[PBEsol on HSE06 geometries] aluminum nitride (AlN), nitrogen–nitrogen complex (N_i–N_i), charge -1, spin 1/2, about C1 symmetry, nucleus: Al with 5 N at 1.90 to 2.00 Å, 1.91 Å from the atom with the most spin (remark: the sign means little, as η is near 1): quadrupole coupling eQVzz/h of ²⁷Al = -9.76 MHz
[PBEsol on HSE06 geometries] sapphire (Al2O3), chromium on the aluminum site, charge +2, spin 1/2, about C1 symmetry, nucleus: Al with 6 O at 1.82 to 2.05 Å, 2.84 Å from the atom with the most spin (remark: the sign means little, as η is near 1): quadrupole coupling eQVzz/h of ²⁷Al = 2.66 MHz